Simulation summary

triclinic CaHfTi₂O₇ (space group P-1)
functional: r2SCAN meta-GGA
effective mass of electrons: 7.80 m_e

triclinic CaMg₅(CO₃)(PO₄)₃(OH) (space group P-1)
functional: r2SCAN+rVV10
effective mass of electrons: 0.56 m_e

rhombohedral trimethylamine borane (space group R3m)
functional: r2SCAN+rVV10
effective mass of electrons: 1.40 m_e

Zn3Mn2O7 (space group Cmc21)
functional: r2SCAN+U
effective mass of electrons: 1.00 m_e

Sr2ZnZrS5 (space group Cmc21)
functional: r2SCAN meta-GGA
effective mass of electrons: 0.63 m_e

monoclinic SrCaS₆ (space group C2)
functional: r2SCAN meta-GGA
effective mass of electrons: 1.00 m_e

monoclinic C₁₄H₁₀N₄O₆ (space group P2₁/c)
functional: r2SCAN+rVV10
effective mass of electrons: 2.50 m_e

rhombohedral Pu₃PN₃ (space group R-3)
functional: r2SCAN meta-GGA
effective mass of electrons: 3.30 m_e

triclinic C₁₄H₉Cl₂N₃O₃S (space group P-1)
functional: r2SCAN+rVV10
effective mass of electrons: 11.00 m_e

monoclinic InGaBr₄ (space group P2/c)
functional: r2SCAN+rVV10
effective mass of electrons: 0.69 m_e

CuIrTeO6 (space group P-31c)
functional: HSE06 hybrid DFT
effective mass of electrons: 0.65 m_e

triclinic C₁₄H₁₆ (space group P-1)
functional: r2SCAN+rVV10
effective mass of electrons: 5.40 m_e

triclinic Cu₂MgMn₄(PO₄)₆ (space group P1)
functional: r2SCAN+U
effective mass of electrons: 3.10 m_e

orthorhombic barium thioaluminate (space group Cccm)
functional: r2SCAN+rVV10
effective mass of electrons: 0.67 m_e

ScSBr (space group Pmmn)
functional: r2SCAN+rVV10
effective mass of electrons: 1.80 m_e

PaMnH6 (space group R-3m)
functional: r2SCAN meta-GGA
effective mass of electrons: 4.20 m_e

monoclinic PbPuV₂O₈ (space group C2/m)
functional: r2SCAN meta-GGA
effective mass of electrons: 41.00 m_e

orthorhombic terbium cobaltite (space group Pnma)
functional: r2SCAN+U
effective mass of electrons: 1.30 m_e

Bi2CdPtO6 (space group R3)
functional: r2SCAN meta-GGA
effective mass of electrons: 0.65 m_e

monoclinic Li₃YSc₂Se₆ (space group C2/m)
functional: r2SCAN meta-GGA
effective mass of electrons: 0.59 m_e

monoclinic C₁₅H₁₈NOP (space group P2₁)
functional: r2SCAN+rVV10
effective mass of electrons: 7.30 m_e

C6H6O7 (space group P212121)
functional: r2SCAN+rVV10
effective mass of electrons: 8.10 m_e

monoclinic KCrAs₂OSe₆ (space group C2)
functional: r2SCAN+rVV10
effective mass of electrons: 0.78 m_e

tetragonal BaPt₂Se₃ (space group P4₁2₁2)
functional: r2SCAN+rVV10
effective mass of electrons: 0.87 m_e

cubic boron arsenide (space group F-43m)
functional: r2SCAN meta-GGA
effective mass of electrons: 0.30 m_e

orthorhombic Li₃AlSb₂ (space group Ibam)
functional: r2SCAN meta-GGA
effective mass of electrons: 0.37 m_e

cubic K₂PdHgH₆ (space group Fm-3m)
functional: r2SCAN meta-GGA
effective mass of electrons: 0.29 m_e

defect chalcopyrite cadmium aluminum selenide
functional: r2SCAN+rVV10
effective mass of electrons: 0.22 m_e

orthorhombic BaCoO₂Br (space group Cmcm)
functional: r2SCAN+U
effective mass of electrons: 2.10 m_e

monoclinic RhIBr₂ (space group C2/m)
functional: r2SCAN+rVV10
effective mass of electrons: 1.90 m_e

monoclinic Cs₂CaAg₂(SCN)₆·2H₂O (space group P2₁/c)
functional: r2SCAN+rVV10
effective mass of electrons: 1.40 m_e

orthorhombic GaPoCl (space group Pnnm)
functional: r2SCAN+rVV10
effective mass of electrons: 0.23 m_e